DFT results

When Li2Mn(OH)6 [#1] is calculated with r²SCAN+rVV10 (remark: the magnetic order is undecided), the maximum magnetic moment on an individual atom is 2.55 μ_B and the magnetic polarization J is 0.34 T.